First-principles data

| compound | space group | case | functional | remark | ³¹P Fermi contact hyperfine constant [MHz] | ³¹P anisotropic hyperfine coupling constant b (A∥ = a + 2b) [MHz] |
|---|---|---|---|---|---|---|
| zinc-blende InP | - | N–vacancy defect pair (N$_{\mathrm{P}}$–V$_{\mathrm{In}}$), charge -2, spin 1/2, about Cs symmetry, nucleus: P with 4 In at 2.56 to 2.58 Å, 4.04 Å from the atom with the most spin | DD-PBE0 on HSE06 geometries | the isotropic part lacks core polarization | 28.3 | 15.9 |
| zinc-blende GaP | F$\bar{4}$3m, cubic | Mg–Zn defect pair (Mg$_{\mathrm{Ga}}$–Zn$_{\mathrm{Ga}}$), charge -1, spin 1/2, about Cs symmetry, nucleus: P with 3 Ga at 2.33 to 2.35 Å and 1 Mg at 2.48 Å, 4.05 Å from the atom with the most spin | PBEsol on HSE06 geometries | probably depends on the cell's size; the isotropic part lacks core polarization; in a test radical the isotropic part was over 25% off the all-electron value | 18.9 | 17.4 |